DFT results

At the r2SCAN level, the (111) surface of fluorite-type PtAl2 (Fm-3m) shows a work function of 4.19 eV. According to HSE06, NaTaN2 (R3) has a calculated band gap of 3.34 eV. At the r²SCAN+rVV10 level, OsRe₂GeAs₆ (I4/mmm, No. 139) shows a net moment of 0.00 μB/atom. At the PBEsol level, AlY₅Si₆O₂₁ (C2, No. 5) shows a net moment of 0.00 μB/atom. At the r²SCAN+U level, nickel dichromate(100) (P1̄, No. 2) shows an adsorption energy of H2O on a metal or metalloid ion of -0.98 eV, an adsorption energy of NH3 on a metal or metalloid ion of -1.38 eV and an adsorption energy of H2O on a metal or metalloid ion less that of NH3 of 0.40 eV. According to r2SCAN, InAsP₆(0001) (R3m, No. 160) has an adsorption energy of whole CH4 in r2SCAN of -0.11 eV. According to r2SCAN, Mn₂GeC (P6₃/mmc, No. 194) has a shear modulus of 96 GPa and a Young's modulus of 242 GPa. According to r2SCAN, defect chalcopyrite Al₂HgS₄ has a net moment of 0.00 μB/atom. At the r²SCAN+rVV10 level, Al₅LiSb₄Te₂ (C2, No. 5) shows a calculated band gap of 1.51 eV. According to HSE06, ZnRb₂SiH₆ (R3̄m, No. 166) has a calculated least direct gap of 4.43 eV. At the r2SCAN level, Ru₃Sr₄O₁₂(0001) (R3̄, No. 148) shows a work function of 4.52 eV. According to r2SCAN, PdCa₂O₃ (Immm, No. 71) has a bulk modulus of 125 GPa. At the r²SCAN+rVV10 level, Cu₃Se₂S (P6₃/mmc, No. 194) shows an energy of formation of -0.23 eV/atom. According to r2SCAN, chromium diselenide (C2/m, No. 12) has an energy of formation of -0.62 eV/atom. At the r²SCAN+rVV10 level, Sr₃BN₃ (P4/mmm, No. 123) shows an energy of formation of -1.16 eV/atom. At the an independent-particle absorption spectrum (r²SCAN+U, shifted to HSE06's gap) level, NaLiCa2Mn2V4(PO4)6 (P1) (gap: HSE06, wavelength: 589, thickness: 500) shows a calculated height of the onset of absorption above the band gap of 0.45 eV, a refractive index at 589 nm of 1.76 and a birefringence at 589 nm of 0.017. According to HSE06, ZnBaAsF (P4/nmm, No. 129) has a calculated band gap of 1.00 eV. According to r2SCAN, Cu4CdZnGe2O8 (P2) has a density of 6.26 g/cm³, an energy above competing phases of 47 meV/atom and a cohesive energy of 4.25 eV/atom. According to r2SCAN, gadolinium aluminate (Pnma, No. 62) has a shear modulus of 70 GPa and a Young's modulus of 179 GPa. In the lab, GdAlO3 (perovskite, Pnma) shows a shear modulus of 120 GPa (isotropic aggregate). At the r²SCAN+rVV10 level, In₁₃Cd₂Pt₈LiCs (P4/nmm, No. 129) shows a volume of 21.8 Å³/atom. At the r2SCAN level, Ag₅Os₄Re₅Hf₁₂ (P4/mmm, No. 123) shows a shear modulus of 85 GPa and a Young's modulus of 220 GPa. According to r²SCAN+rVV10, against HSE06's band edges, a H interstitial (Hᵢ) in Be₄ZnPoTe₄ (R3m, No. 160) has a formation energy of interstitial H⁺ at the valence-band top of 2.01 eV. According to HSE06, Rh₂Si₃Te₃ (Pc, No. 7) has a calculated least direct gap of 0.63 eV. At the r2SCAN level, Sr₃Ba₄IClF₁₂(101̄0) (P6̄, No. 174) shows a surface energy of 0.43 J/m2. According to r²SCAN+rVV10, NbAu₂AgTe₄ (P4̄2m, No. 111) has a density of 7.51 g/cm³, an energy above competing phases of 12 meV/atom and a cohesive energy of 3.66 eV/atom. At the HSE06 level, Tl2ReTc3O16 (P1) shows a calculated band gap of 1.80 eV. At the the study of doping limits (r²SCAN, against HSE06's band edges) level, Hg2CdSeS2 (Imm2) shows a p-type doping limit above the valence-band top of 0.18 eV and a n-type doping limit below the conduction-band bottom of -0.81 eV. At the r2SCAN level, MgCdBe2S4 (P21) shows a net moment of 0.00 μB/atom. At the r2SCAN level, V7S8 (P-1) shows a shear modulus of 51 GPa and a Young's modulus of 123 GPa. According to r²SCAN+rVV10, Ra₄GeTe₂ (I4̄2d, No. 122) has a density of 6.81 g/cm³, an energy above competing phases of 20 meV/atom and a cohesive energy of 3.59 eV/atom. At the r2SCAN level, BeIr₂SrB (C2/c, No. 15) shows an energy of formation of -0.60 eV/atom. According to r²SCAN+rVV10, CuMo3Te6 (P3m1) has an energy of formation of -0.12 eV/atom.